DFT results

Ba2SrSnSe4 (space group P2/m) / r²SCAN+rVV10 / net magnetic moment μ 0.00 μB/atom
cubic Sn4Pt3U3 (space group I-43d, #220) / GGA-PBE / net magnetic moment μ 0.19 μB/atom
monoclinic V4Mn2O13 (space group C2/m, #12) / r²SCAN+U / net magnetic moment μ 0.00 μB/atom
tetragonal rubidium tetrachloropalladate(II) (Rb2PdCl4) (space group I4/mmm, #139) / r²SCAN / net magnetic moment μ 0.03 μB/atom
AlOCl (space group Pca21) / r²SCAN+D4 / net magnetic moment μ 0.00 μB/atom
orthorhombic calcium tellurate (CaTeO4) (space group Pbcn, #60) / r²SCAN / net magnetic moment μ 0.00 μB/atom
Zr2Mn3Co3Ir2 (space group I-4) / r²SCAN / net magnetic moment μ 1.46 μB/atom
hexagonal MnGd2Cl (space group P63/mmc, #194) / GGA-PBE / net magnetic moment μ 3.83 μB/atom
Th3SnGe (space group Cmmm) / r²SCAN / net magnetic moment μ 0.00 μB/atom
tetragonal silicon(IV) oxide (SiO2) (space group P-4m2, #115) / r²SCAN / net magnetic moment μ 0.00 μB/atom
tetragonal tin(IV) hydride (SnH4) (space group I-42m, #121) / rev-vdW-DF2 / net magnetic moment μ 0.00 μB/atom
monoclinic Mn4KAsSe3 (space group Pm, #6) / HSE / net magnetic moment μ 0.00 μB/atom
CaCu3Mn3RuO12 (space group R-3) / r²SCAN / net magnetic moment μ 0.41 μB/atom
tetragonal lithium manganese dioxide (LiMnO2) (space group P-421m, #113) / r²SCAN+U / net magnetic moment μ 0.00 μB/atom
monoclinic Cr4O8H3 (space group Pm, #6) / r²SCAN+U (remark: the magnetic order is undecided) / net magnetic moment μ 0.73 μB/atom
tetragonal BiRbF4 (space group I41/amd, #141) / r²SCAN / net magnetic moment μ 0.00 μB/atom
monoclinic CrLiP2S6 (space group P2/c, #13) / GGA-PBE / net magnetic moment μ 0.00 μB/atom
orthorhombic chromium diphosphide (CrP2) (space group Pnnm, #58) / r²SCAN+rVV10 / net magnetic moment μ 0.00 μB/atom
Heusler InPd2Er / GGA-PBE (remark: 4f moments left out) / net magnetic moment μ 0.00 μB/atom
rhombohedral scandium oxide chloride (ScOCl) (space group R-3m, #166) / r²SCAN+rVV10 / net magnetic moment μ 0.00 μB/atom
CsMoI4 (space group C2/m) / r²SCAN+rVV10 / net magnetic moment μ 0.50 μB/atom
monoclinic B14Se2S3 (space group Cm, #8) / r²SCAN+rVV10 / net magnetic moment μ 0.00 μB/atom
monoclinic MnAs2O7 (space group C2, #5) / r²SCAN / net magnetic moment μ 0.00 μB/atom
NaCo2O4 (space group Pmmn) / r²SCAN (remark: the magnetic order is undecided) / net magnetic moment μ 0.00 μB/atom